First-principles data

Ag2RuSc2 (space group I4/mmm) was studied in DFT-r2SCAN, where its modulus of elasticity in shear equals 47.4 GPa, its Young's modulus equals 125 GPa, its transverse contraction ratio equals 0.32, its density ρ equals 7.62 g/cm3, its bulk modulus −V(∂P/∂V) equals 112 GPa and its universal anisotropy index A^U equals 0.37. Within r2SCAN+rVV10, La2Ni2Te (space group P-6m2) is found to have a modulus of elasticity in shear of 16.8 GPa, a Young's modulus of 46.7 GPa, a transverse contraction ratio of 0.39, a density ρ of 6.97 g/cm3, a bulk modulus −V(∂P/∂V) of 73.2 GPa and a universal anisotropy index A^U of 1.1. YCuSe2 (space group P2/m) was studied in DFT-r2SCAN, where its modulus of elasticity in shear equals 29.8 GPa, its Young's modulus equals 76.7 GPa, its transverse contraction ratio equals 0.29, its density ρ equals 5.57 g/cm3, its bulk modulus −V(∂P/∂V) equals 59.0 GPa and its universal anisotropy index A^U equals 0.82. Measurements on YCuSe2 (trigonal, P-3) find a density of 5.57 g/cm³ (X-ray). Within DFT-r2SCAN, SnInSr2 (space group Fm-3m) is found to have a modulus of elasticity in shear of 14.0 GPa, a Young's modulus of 36.7 GPa, a transverse contraction ratio of 0.31, a density ρ of 5.11 g/cm3, a bulk modulus −V(∂P/∂V) of 32.5 GPa and a universal anisotropy index A^U of 6.0. Within r2SCAN+rVV10, C28H22N4O2 (space group P-1) is found to have a modulus of elasticity in shear of 4.9 GPa, a Young's modulus of 13.1 GPa, a transverse contraction ratio of 0.33, a density ρ of 1.40 g/cm3, a bulk modulus −V(∂P/∂V) of 11.6 GPa and a universal anisotropy index A^U of 13. In2AuAgPd2Zr2 (space group P-4m2) was studied in DFT-r2SCAN, where its modulus of elasticity in shear equals 27.6 GPa, its Young's modulus equals 77.6 GPa, its transverse contraction ratio equals 0.41, its density ρ equals 10.4 g/cm3, its bulk modulus −V(∂P/∂V) equals 138 GPa and its universal anisotropy index A^U equals 6.7. Zn9PdIr2 (space group P4/mmm) was studied in DFT-r2SCAN, where its modulus of elasticity in shear equals 52.8 GPa, its Young's modulus equals 142 GPa, its transverse contraction ratio equals 0.34, its density ρ equals 10.9 g/cm3, its bulk modulus −V(∂P/∂V) equals 153 GPa and its universal anisotropy index A^U equals 1.1. SnPd2Ba2 (space group C2/c) was studied in DFT-r2SCAN, where its modulus of elasticity in shear equals 18.2 GPa, its Young's modulus equals 48.4 GPa, its transverse contraction ratio equals 0.33, its density ρ equals 7.18 g/cm3, its bulk modulus −V(∂P/∂V) equals 47.8 GPa and its universal anisotropy index A^U equals 0.14. Sb8Se3S9 (space group P-1) was studied in r2SCAN+rVV10, where its modulus of elasticity in shear equals 16.1 GPa, its Young's modulus equals 40.8 GPa, its transverse contraction ratio equals 0.27, its density ρ equals 4.91 g/cm3, its bulk modulus −V(∂P/∂V) equals 26.1 GPa and its universal anisotropy index A^U equals 1.8. TaTiCa2N4 (space group P2/m) was studied in DFT-r2SCAN, where its modulus of elasticity in shear equals 153 GPa, its Young's modulus equals 366 GPa, its transverse contraction ratio equals 0.20, its density ρ equals 6.43 g/cm3, its bulk modulus −V(∂P/∂V) equals 202 GPa and its universal anisotropy index A^U equals 0.03. SnAl2Y2 (space group Cmmm) was studied in DFT-r2SCAN, where its modulus of elasticity in shear equals 45.7 GPa, its Young's modulus equals 112 GPa, its transverse contraction ratio equals 0.22, its density ρ equals 5.06 g/cm3, its bulk modulus −V(∂P/∂V) equals 66.2 GPa and its universal anisotropy index A^U equals 0.67. PtZnY2O6 (space group P21/c) was studied in DFT-r2SCAN, where its modulus of elasticity in shear equals 63.7 GPa, its Young's modulus equals 171 GPa, its transverse contraction ratio equals 0.35, its density ρ equals 7.66 g/cm3, its bulk modulus −V(∂P/∂V) equals 183 GPa and its universal anisotropy index A^U equals 0.36. Al8YCa3 (space group R3m) was studied in DFT-r2SCAN, where its modulus of elasticity in shear equals 50.9 GPa, its Young's modulus equals 122 GPa, its transverse contraction ratio equals 0.20, its density ρ equals 2.82 g/cm3, its bulk modulus −V(∂P/∂V) equals 66.6 GPa and its universal anisotropy index A^U equals 0.01. AuAsSe (space group Pca21) was studied in r2SCAN+rVV10, where its modulus of elasticity in shear equals 20.1 GPa, its Young's modulus equals 52.3 GPa, its transverse contraction ratio equals 0.30, its density ρ equals 8.33 g/cm3, its bulk modulus −V(∂P/∂V) equals 33.8 GPa and its universal anisotropy index A^U equals 6.7. Within DFT-r2SCAN, Sc4GaS3 (space group I4/mmm) is found to have a modulus of elasticity in shear of 62.8 GPa, a Young's modulus of 154 GPa, a transverse contraction ratio of 0.23, a density ρ of 3.87 g/cm3, a bulk modulus −V(∂P/∂V) of 93.6 GPa and a universal anisotropy index A^U of 0.54. Cr2Na2O7 (space group P-1) was studied in DFT-r2SCAN, where its modulus of elasticity in shear equals 11.3 GPa, its Young's modulus equals 29.4 GPa, its transverse contraction ratio equals 0.30, its density ρ equals 2.78 g/cm3, its bulk modulus −V(∂P/∂V) equals 22.5 GPa and its universal anisotropy index A^U equals 4.1. Experimentally, it has a density of 2.52 g/cm³ (286 K).